Calculated properties

A two-dimensional (2D) nanosheet of C1 Hg1 Se1 Si1 [R3m] (4 monolayers) was studied in PBE+rVV10L, where its E$_{vac}$ − E$_F$ equals 4.10 eV.